RPBE run on (1 1 1)-oriented L12 Cu3Au surface (No. 221) finished: work function Φ = 4.7 eV
DFT-PBEsol run on (1 0 5)-oriented Sc4HfN5 surface (No. 71) finished: work function Φ = 2.6 eV
r²SCAN+rVV10 run on (2 2 1)-oriented Cr3Si-type Mo3Os surface finished: work function Φ = 4.4 eV
DFT (r2SCAN) run on (1 0 3)-oriented Os3PtAl4 surface (No. 123) finished: work function Φ = 4.8 eV
DFT (r2SCAN) run on (0 1 1)-oriented Sc3HfTa2N6 surface (No. 63) finished: work function Φ = 3.9 eV
DFT (r2SCAN) run on AgPTe (Pnma), (010) surface finished: work function Φ = 5.2 eV
DFT (r2SCAN) run on (0001)-oriented HfZr3C2 surface (No. 166) finished: work function Φ = 4.5 eV
DFT (r2SCAN) run on (1 1 1)-oriented ReSi surface (No. 129) finished: work function Φ = 4.9 eV
DFT (r2SCAN) run on CaSn3 (Pm-3m), (211) surface finished: work function Φ = 3.6 eV
DFT (r2SCAN) run on (1 0 3)-oriented LaNi2Si2 surface (No. 139), nonmagnetic calculation finished: work function Φ = 3.6 eV
DFT-PBEsol run on (10-11)-oriented Zr4O surface (No. 148) finished: work function Φ = 3.3 eV
DFT (r2SCAN) run on (1 1 1)-oriented YCuSi2 surface (No. 63) finished: work function Φ = 3.8 eV
DFT (r2SCAN) run on La3Ni3Sn4 (I-43d), (100) surface, no spin finished: work function Φ = 3.2 eV
DFT (r2SCAN) run on (0 0 1)-oriented Sr3Mg2In9 surface (No. 71) finished: work function Φ = 3.4 eV
DFT (r2SCAN) run on (3 1 -2)-oriented Hf2Ti3C4 surface (No. 12) finished: work function Φ = 3.7 eV
DFT (r2SCAN) run on (0 1 1)-oriented TiAsTe surface (No. 71) finished: work function Φ = 5.0 eV